DFT results

Crystal & Case & Functional & Remark & Result \\
\hline
amorphous InGaZnO$_{4}$ & O atom (bonded to 2 In and 2 Zn; 3.15 Å from the defect) at an O vacancy holding two H (charge +2; as one H on metal and a hydroxyl; the missing O was bonded to 1 In, 1 Ga and 1 Zn; nearest metals Zn at 1.9 Å, Ga at 2.0 Å, In at 2.5 Å, Ga at 2.7 Å and Ga at 3.1 Å) & LAK on r2SCAN geometries & such values missed their lab check; a learned potential made the glass & ¹⁷O quadrupolar coupling constant C_Q 1.64 MHz \\
amorphous 1:3:2 indium-gallium-zinc oxide & O atom (of a hydroxyl; neighbours Ga at 1.84 Å (which has 4 O), In at 2.17 Å (6 O); H at 0.997 Å; 1.0 Å from the defect) at interstitial H (charge +1; as a hydroxyl; nearest metals Zn at 2.4 Å, Ga at 2.4 Å, In at 2.7 Å, Zn at 3.1 Å and In at 3.1 Å) & LAK on r2SCAN geometries & such values missed their lab check; a learned potential made the glass; the sign means little, as η is near 1 & ¹⁷O quadrupolar coupling constant C_Q -4.59 MHz; asymmetry η$_{Q}$ of the quadrupole coupling tensor 0.75 \\
amorphous In-Ga-Zn oxide (In:Ga:Zn = 1:1:4) & O atom (bonded to 1 In, 1 Ga and 2 Zn; 3.83 Å from the defect) at interstitial H (charge -1; as H on metal; nearest metals Ga at 1.5 Å, Ga at 2.3 Å, Zn at 2.5 Å, Zn at 3.0 Å and Ga at 3.1 Å) & r²SCAN & such values missed their lab check; a learned potential made the glass; usually not the lowest form at this charge & ¹⁷O quadrupolar coupling constant C_Q 2.40 MHz; asymmetry η$_{Q}$ of the quadrupole coupling tensor 0.14 \\
amorphous 4:1:1 indium-gallium-zinc oxide & O atom (bonded to 3 In and 1 Zn; 3.65 Å from the defect) at an O vacancy (charge 0; the missing O was bonded to 1 In, 1 Ga and 2 Zn; nearest metals Ga at 1.6 Å, In at 1.7 Å, Zn at 2.4 Å, Zn at 2.5 Å and Zn at 3.5 Å) & HSE06 on r2SCAN geometries & such values missed their lab check; a learned potential made the glass & ¹⁷O quadrupolar coupling constant C_Q 2.73 MHz \\
amorphous In-Ga-O with In:Ga = 3:1 & O atom (bonded to 2 In and 1 Ga at 1.83 to 2.11 Å) (the lower in coupling of 2 such), quenched structure 2, no defects & HSE06 on r2SCAN geometries & such values missed their lab check; a learned potential made the glass & ¹⁷O quadrupolar coupling constant C_Q 5.48 MHz \\
amorphous 2:3:1 indium-gallium-zinc oxide & O atom (bonded to 1 In, 1 Ga and 1 Zn at 1.79 to 2.12 Å), quenched structure 1, no defects & r²SCAN & such values missed their lab check; a learned potential made the glass & ¹⁷O quadrupolar coupling constant C_Q -5.31 MHz; asymmetry η$_{Q}$ of the quadrupole coupling tensor 0.71 \\
amorphous 3:1:2 indium-gallium-zinc oxide & O atom (bonded to 1 In, 1 Ga and 1 Zn; 3.96 Å from the defect) at interstitial H (charge +1; as a hydroxyl; nearest metals Ga at 2.7 Å, In at 2.8 Å, In at 2.8 Å, In at 2.8 Å and Zn at 2.9 Å) & LAK on r2SCAN geometries & such values missed their lab check; a learned potential made the glass; includes a lasting rearrangement of the glass & ¹⁷O quadrupolar coupling constant C_Q 2.31 MHz \\
amorphous 3:1:1 indium-gallium-zinc oxide & O atom (neighbours Ga at 1.86 Å (which has 5 O), Ga at 1.90 Å (4 O), In at 2.05 Å (5 O); 2.48 Å from the defect) at an O vacancy holding one H (charge +1; as H on metal; the missing O was bonded to 3 In and 1 Ga; nearest metals Ga at 1.7 Å, In at 2.3 Å, In at 2.6 Å, In at 2.7 Å and In at 3.3 Å) & r²SCAN & such values missed their lab check; a learned potential made the glass & ¹⁷O quadrupolar coupling constant C_Q 5.35 MHz; asymmetry η$_{Q}$ of the quadrupole coupling tensor 0.20 \\